Computed values

r²SCAN run on TlHF2 in #166 finished: electron effective mass m* = 0.59 mₑ
WC run on CsSbSTe in R3m finished: electron effective mass m* = 0.16 mₑ
optB88-vdW run on YInSSe in #160 finished: electron effective mass m* = 0.56 mₑ
TASK run on AgPbIrH6 (silver lead iridium hydride) in #156 finished: electron effective mass m* = 0.65 mₑ
M11-L run on KAsS2 in P-3m1 finished: electron effective mass m* = 0.24 mₑ
r²SCAN run on Sr2SeF2 in I4/mmm finished: electron effective mass m* = 0.62 mₑ
SOGGA run on ZnInGaSe2STe in #1 finished: electron effective mass m* = 0.14 mₑ
r²SCAN run on SrCuO6I in P312 finished: electron effective mass m* = 2.35 mₑ
PBEsol run on SrCaMgAsP in #36 finished: electron effective mass m* = 0.32 mₑ
PBEsol run on BeCd2Zn2Se5 (beryllium cadmium zinc selenide) in #44 finished: electron effective mass m* = 0.10 mₑ
MVS run on Al2BN2P in Imm2 finished: electron effective mass m* = 0.33 mₑ
r²SCAN run on ordered RbCd0.5Zn0.5F3 in #225 finished: electron effective mass m* = 0.45 mₑ
BEEF-vdW run on NaInTe2 in P-3m1 finished: electron effective mass m* = 0.33 mₑ
PBEsol run on ordered Mg0.5Zn0.5Se in #160 finished: electron effective mass m* = 0.12 mₑ
AK13 run on ordered Ga0.75Al0.25P0.5Sb0.5 in #35 finished: electron effective mass m* = 0.23 mₑ
PBEsol run on MgZnHfO4 (magnesium zinc hafnium oxide) in #8 finished: electron effective mass m* = 0.40 mₑ
SCAN run on RbAgS in P63/mmc finished: electron effective mass m* = 0.13 mₑ
r2SCAN+rVV10 run on Na2Mg2SbAs in P4mm, 1 + 1 superlattice finished: electron effective mass m* = 0.22 mₑ
N12 run on NaBaTeF in #129 finished: electron effective mass m* = 0.32 mₑ
rVV10 run on ordered BiSeBr0.75Cl0.25 in #8 finished: electron effective mass m* = 0.34 mₑ
PBEsol run on ordered Cs0.5Rb0.5S in #44 finished: electron effective mass m* = 0.69 mₑ
r²SCAN run on Sr2P2O2S3 in C2/m (remark: doubtful) finished: electron effective mass m* = 0.39 mₑ
HSE06 run on ordered ZnYCuAs1.5P0.5 in #8 (remark: doubtful) finished: electron effective mass m* = 0.35 mₑ
PBEsol run on Cs6OTe2 in #164 finished: electron effective mass m* = 0.30 mₑ
PBEsol run on ordered Mg0.75Zn0.25SiO3 in #5 finished: electron effective mass m* = 0.49 mₑ
PBEsol run on RbInI2 (rubidium indium iodide) in #15 (remark: doubtful) finished: electron effective mass m* = 0.48 mₑ
HSE06 run on AgCd2AlS4 (silver cadmium aluminum sulfide) in #121 finished: electron effective mass m* = 0.21 mₑ
PBEsol run on SnSi5C6 in #21 finished: electron effective mass m* = 0.32 mₑ
r²SCAN run on Ag2NaTa3O9 in P-3m1 (remark: doubtful) finished: electron effective mass m* = 0.44 mₑ
r2SCAN+D3(BJ) run on GaPSe4 in #112 finished: electron effective mass m* = 0.74 mₑ
PBEsol run on Rb2PdF3Br in #38 (remark: doubtful) finished: electron effective mass m* = 1.51 mₑ
r²SCAN run on GaAlBAs3 in #44 (remark: doubtful) finished: electron effective mass m* = 0.18 mₑ